[DD-r2SCANH] Al2MgTe4 in P-42m: calculated direct gap E_g,dir = 2.809 eV
[DFT (r2SCAN)] NbAgSe3 in Cmcm: cell length a = 3.546 angstrom, unit-cell parameter b = 14.69 angstrom, lattice constant c = 8.226 angstrom, calculated density = 6.782 g/cc, avg. NN distance r_NN = 2.621 angstrom
[optB88-vdW] Ga2KCsS4 in I422 (remark: doubtful: it includes the strain energy of another functional's geometry): formation enthalpy = -1.1 eV/atom
[revPBE0] InCuZnMgS4 in I-4, applied [001]–[110] shear of +2.25%: calculated direct gap E_g,dir = 2.974 eV
[DFT (r2SCAN)] Ga2O3 in Pnma, on the lattice of Sc2O3: avg. NN distance r_NN = 1.871 angstrom, average distance from the Ga site to its first coordination shell = 2.326 angstrom
[WC] CrMo3Hf2 in R-3m: electronic density of states near the Fermi level (within about 0.4 eV) = 0.638 states/eV per atom
[DFT (r2SCAN)] AlSiCN in P3m1, uniaxial [11-20] strain of -0.8%: cell length a = 3.087 angstrom, lattice constant c = 5.025 angstrom, calculated density = 3.262 g/cc, avg. NN distance r_NN = 1.843 angstrom, minimum first-shell coordination distance d_min of Al = 1.893 angstrom, longest Al–X distance (X = first-shell neighbor) = 2.001 angstrom
[DFT (r2SCAN)] ZnHgMg2S4 in P3m1: V/N = 23 Å3/atom
[LDA (VWN)] AlB4N5 in I-4: direction-averaged hole mass m_h (harmonic mean) = 0.610 m0
[BEEF-vdW] ordered Sn0.4Si0.1Ge0.5 in R3m: V/N = 29 Å3/atom
[BLYP] MgCsRbBr4 in I4mm (remark: doubtful: it includes the strain energy of another functional's geometry): formation enthalpy = -1.8 eV/atom
[rigid-ion Morse (force field)] TiGeSi2O8 in Immm: bulk modulus K = 280 GPa